## tetragonal ordered Pt<sub>5</sub>Al<sub>0.5</sub>Ga<sub>0.5</sub>As in I4/mmm, No. 139
BEEF-vdW results
calculated band gap: 0.0 eV

## monoclinic ordered MgCo<sub>5</sub>As<sub>1.5</sub>P<sub>0.5</sub> in C2, No. 5
MACE-MPA-0 (machine-learned potential) results
volume: 13 Å³/atom

## CoPtPdCu in P4mm, spins up-up-down
DFT (PBEsol) results
mean distance to the nearest neighbour: 2.597 Å

## InPSTe2 in Imm2
MACE-MPA-0 (machine-learned potential) results
remark: without LO-TO splitting
top optical phonon: 235 cm-1

## Ti3Co2NiSi3 in Cm, +0.75% biaxial strain in the (001) plane
DFT (PBEsol) results
calculated band gap: 0.0 eV

## tetragonal MnCo<sub>2</sub>Ni in I-4m2, No. 119, constrained to the WCo<sub>2</sub>Ni lattice
DFT (r2SCAN) results
mean distance to the nearest neighbour: 2.538 Å
mean distance from the Mn site to its 12 nearest neighbours: 2.548 Å

## cubic HfCu<sub>4</sub>Zn in F-43m, No. 216
vdW-DF-C09 results
volume: 13 Å³/atom

## trigonal GaBN<sub>2</sub> in P3m1, No. 156, +2% equibiaxial strain in (0001)
WC results
hole mass (harmonic mean over directions): 0.683 m_e

## cubic V<sub>6</sub>MoFe in Pm-3, No. 200
hybrid DFT (HSE06) results
calculated band gap: 0.0 eV

## tetragonal Ga<sub>2</sub>Al<sub>4</sub>P<sub>3</sub>Sb<sub>3</sub> in P-4m2, No. 115, -1.2% equibiaxial strain in (001)
DFT (r2SCAN) results
remark: doubtful
mean electron mass: 0.19 m_e

## 3R-molybdenum disulfide in R3m, No. 160, sheared by +4.5% between the [1-100] and [0001] axes
v2-sregTM results
calculated smallest direct gap: 1.817 eV

## FeB-type TiSi in Pnma, +1.5% shear strain between [010] and [001]
r2SCAN+D3(BJ)-ATM results
calculated band gap: 0.0 eV
observed: unstrained TiSi (Pnma): band gap 0 eV (metallic, no gap)